At the r²SCAN with HSE06 band edges level, Mn on W's site in WO3 in P21/c (in the growth that favours it most, with chemical potentials relative to the elements of -4 eV for Mn and -5.96 eV for W) (remark: not checked against measurements) shows a formation energy with Fermi level at valence band top (charge +1) of 2.16 eV, a formation energy with Fermi level at valence band top (charge 0) of 4.10 eV, a formation energy with Fermi level at valence band top (charge -1) of 5.08 eV, a formation energy with Fermi level at valence band top (charge -2) of 6.39 eV, a formation energy with Fermi level at valence band top (charge -4) of 12.00 eV and a formation energy with Fermi level in mid gap of 3.28 eV. At the r²SCAN+rVV10 with HSE06 band edges + a hydrogenic model with r²SCAN's band mass level, a Cl(Se) center in rhombohedral Bi2Se3 (6c Wyckoff site, 3-fold coordinated by bismuth at 2.85 Å on average, optimal growth conditions for incorporation, chlorine and selenium chemical potentials of -1.72 and -0.73 eV relative to the pure elements) (remark: not checked against measurements) shows a formation energy with Fermi level at valence band top (charge 0) of 0.41 eV. At the r²SCAN with HSE06 band edges level, a Ga(C) center in Si2CN4 in Aea2, No. 41 (μ_Ga = -1.3 eV and μ_C = 0 eV, referenced to the elements) (remark: the host itself is unstable; the chemical potentials are unsure; not converged with the cell's size; an unsure finite-size correction; not checked against measurements) shows a formation energy with Fermi level at valence band top (charge -3) of 16.18 eV. According to r²SCAN+rVV10 with HSE06 band edges, a Ru(Al) center in Al2SbAs in P-4m2, No. 115 (alloy with ordered site occupancies, growth conditions best suited to forming the defect, μ_Ru − μ_Ru(elemental) = -1.3 eV, μ_Al − μ_Al(elemental) = -0.48 eV) (remark: not checked against measurements) has a formation energy with Fermi level at valence band top (charge +1) of 2.76 eV, a formation energy with Fermi level at valence band top (charge 0) of 3.31 eV, a formation energy with Fermi level at valence band top (charge -1) of 4.47 eV, a formation energy with Fermi level at valence band top (charge -2) of 6.38 eV and a formation energy with Fermi level in mid gap of 3.31 eV. According to r²SCAN with HSE06 band edges, a Ta(i) center in GaAl3P4 in P-43m, No. 215 (ordered alloy, under the most favorable growth conditions for the defect, Δμ_Ta = -1 eV relative to the elemental phase) (remark: a lower state may be missing; the defect may not keep this charge in a larger cell; an unsure finite-size correction; not checked against measurements) has a formation energy with Fermi level at valence band top (charge +4) of 2.51 eV. At the r²SCAN+rVV10 with HSE06 band edges level, As on Ge's site in Ge4SeS3 in P-1 (an ordered alloy, on the 2i site with 2 S + 1 Se neighbours at a mean 2.47 Å, in the growth that favours it most, with chemical potentials relative to the elements of -0.16 eV for As and 0 eV for Ge) (remark: not checked against measurements) shows a formation energy with Fermi level at valence band top (charge +1) of 0.29 eV, a formation energy with Fermi level at valence band top (charge 0) of 1.49 eV, a formation energy with Fermi level at valence band top (charge -1) of 2.31 eV and a formation energy with Fermi level in mid gap of 1.10 eV. At the hybrid DFT (HSE06) level, a Sc(Be) center in wurtzite BeO in P63mc, No. 186 (using elemental reference phases for the atomic chemical potentials) (remark: an unsure finite-size correction; a hybrid suits this metal reservoir poorly; not checked against measurements) shows a formation energy with Fermi level at valence band top (charge -5) of 48.91 eV. According to r²SCAN+rVV10 with HSE06 band edges, an Ag(Mo) center in hexagonal MoTe2 (optimal growth conditions for doping, Ag at -0.12 eV and Mo at -0.92 eV on a chemical-potential scale where the pure elements are 0) (remark: the defect may not keep this charge in a larger cell; not checked against measurements) has a formation energy with Fermi level at valence band top (charge -3) of 6.01 eV and a formation energy with Fermi level at valence band top (charge -4) of 7.53 eV. At the r²SCAN+rVV10 with HSE06 band edges level, Sn on Al's site in GaAlSb2 in P-4m2 (an ordered alloy, in the growth that favours it most, with chemical potentials relative to the elements of -0.01 eV for Sn and -0.48 eV for Al) (remark: not checked against measurements) shows a formation energy with Fermi level at valence band top (charge +1) of -0.29 eV, a formation energy with Fermi level at valence band top (charge -1) of 2.43 eV and a formation energy with Fermi level in mid gap of 0.26 eV. According to hybrid DFT (HSE06), a F(i) center in zircon (ZrSiO4) (using elemental reference phases for the atomic chemical potentials) (remark: a lower state may be missing; the guest may have taken a host atom's site; not checked against measurements) has a formation energy with Fermi level at valence band top (charge +1) of -0.97 eV. At the r²SCAN with HSE06 band edges level, an Ag(i) center in HfSiO4 in I41/amd, No. 141 (best-case growth conditions for incorporation, μ_Ag = 0 eV with the elemental standard state as zero) (remark: a lower state may be missing; an unsure finite-size correction; not checked against measurements) shows a formation energy with Fermi level at valence band top (charge +3) of 0.02 eV. According to r²SCAN with HSE06 band edges + a hydrogenic model with r²SCAN's band mass, Ge on Al's site in Ga3AlP4 in P-43m (an ordered alloy, in the growth that favours it most, with chemical potentials relative to the elements of 0 eV for Ge and -1.45 eV for Al) (remark: not checked against measurements) has a formation energy with Fermi level at valence band top (charge 0) of 1.27 eV. At the r²SCAN with HSE06 band edges level, Ce on Sc's site in ScAl7N8 in Cm (an ordered alloy, in the growth that favours it most, with chemical potentials relative to the elements of -0.63 eV for Ce and -1.59 eV for Sc) (remark: the host itself is unstable; the chemical potentials are unsure; not checked against measurements) shows a formation energy with Fermi level at valence band top (charge +1) of -0.99 eV, a formation energy with Fermi level at valence band top (charge 0) of 2.23 eV, a formation energy with Fermi level at valence band top (charge -1) of 7.53 eV and a formation energy with Fermi level in mid gap of 1.69 eV. At the r²SCAN with HSE06 band edges level, a P(i) center in luzonite Ga3AlAs4 in P-43m, No. 215 (ordered alloy, under the most favorable growth conditions for the defect, Δμ_P = -0.24 eV relative to the elemental phase) (remark: a lower state may be missing; an unsure finite-size correction; not checked against measurements) shows a formation energy with Fermi level at valence band top (charge +3) of 3.59 eV. According to r²SCAN with HSE06 band edges, a Sb(Mg) center in normal spinel MgAl2O4 (optimal growth conditions for doping, Sb at 0 eV and Mg at -3.83 eV on a chemical-potential scale where the pure elements are 0) (remark: an unsure finite-size correction; not checked against measurements) has a formation energy with Fermi level at valence band top (charge +3) of -5.64 eV. At the r²SCAN+rVV10 with HSE06 band edges + a hydrogenic model with r²SCAN's band mass level, Zr on Pb's site in rock-salt PbSe in Fm-3m (in the growth that favours it most, with chemical potentials relative to the elements of -2.05 eV for Zr and 0 eV for Pb) (remark: not checked against measurements) shows a formation energy with Fermi level at valence band top (charge +1) of -0.29 eV and a formation energy with Fermi level at valence band top (charge 0) of 0.42 eV. At the r²SCAN with HSE06 band edges level, a Ta(C) center in 4H-SiC (Wyckoff site 2a, coordination number 4 with Si ligands, mean distance 1.89 Å, optimal growth conditions for this dopant, elemental-referenced chemical potentials -0.98 eV (Ta) and -0.39 eV (C)) (remark: an unsure finite-size correction; not checked against measurements) shows a formation energy with Fermi level at valence band top (charge +5) of 6.58 eV and a formation energy with Fermi level at valence band top (charge +4) of 5.99 eV. According to r²SCAN+rVV10 with HSE06 band edges, an Ag(i) center in rhombohedral InSe (best-case growth conditions for incorporation, μ_Ag = 0 eV with the elemental standard state as zero) (remark: a lower state may be missing; not checked against measurements) has a formation energy with Fermi level at valence band top (charge +1) of 0.21 eV, a formation energy with Fermi level at valence band top (charge -1) of 2.98 eV and a formation energy with Fermi level in mid gap of 0.79 eV. At the r²SCAN+rVV10 with HSE06 band edges level, an In(Sb) center in stibnite (Sb2S3) (4c Wyckoff site, 5-fold coordinated by sulfur at 2.70 Å on average, optimal growth conditions for incorporation, indium and antimony chemical potentials of -1.19 and 0 eV relative to the pure elements) (remark: not checked against measurements) shows a formation energy with Fermi level at valence band top (charge 0) of 0.61 eV, a formation energy with Fermi level at valence band top (charge -1) of 2.15 eV, a formation energy with Fermi level at valence band top (charge -2) of 3.52 eV and a formation energy with Fermi level in mid gap of 0.61 eV. According to r²SCAN with HSE06 band edges, a Ba(In) center in wurtzite InN (μ_Ba = -2.6 eV and μ_In = 0 eV, referenced to the elements) (remark: an unsure finite-size correction; not converged with the cell's size; the defect may not keep this charge in a larger cell; not checked against measurements) has a formation energy with Fermi level at valence band top (charge +1) of 4.80 eV. At the r²SCAN+rVV10 with HSE06 band edges + a polaron self-interaction correction level, a Sr(Al) center in zinc-blende AlSb (optimal growth conditions for doping, Sr at -2.3 eV and Al at -0.42 eV on a chemical-potential scale where the pure elements are 0) (remark: not converged with the cell's size; not checked against measurements) shows a formation energy with Fermi level at valence band top (charge 0) of 2.63 eV. According to r²SCAN+rVV10 with HSE06 band edges, Sc on Mo's site in 3R-MoS2 in R3m (in the growth that favours it most, with chemical potentials relative to the elements of -5.54 eV for Sc and -2.97 eV for Mo) (remark: not checked against measurements) has a formation energy with Fermi level at valence band top (charge -1) of 2.94 eV, a formation energy with Fermi level at valence band top (charge -2) of 3.83 eV and a formation energy with Fermi level in mid gap of 2.23 eV. According to r²SCAN with HSE06 band edges, an Ag(i) center in C-type La2O3 (best-case growth conditions for incorporation, μ_Ag = 0 eV with the elemental standard state as zero) (remark: a lower state may be missing; not checked against measurements) has a formation energy with Fermi level at valence band top (charge +3) of -1.67 eV, a formation energy with Fermi level at valence band top (charge +2) of -1.03 eV, a formation energy with Fermi level at valence band top (charge +1) of -0.14 eV, a formation energy with Fermi level at valence band top (charge 0) of 3.98 eV, a formation energy with Fermi level at valence band top (charge -1) of 7.71 eV and a formation energy with Fermi level in mid gap of 2.32 eV. At the r²SCAN with HSE06 band edges level, Co on Zr's site in ZrO2 in P42/nmc (in the growth that favours it most, with chemical potentials relative to the elements of -1.77 eV for Co and -8.96 eV for Zr) (remark: a lower state may be missing; not checked against measurements) shows a formation energy with Fermi level at valence band top (charge -4) of 17.30 eV.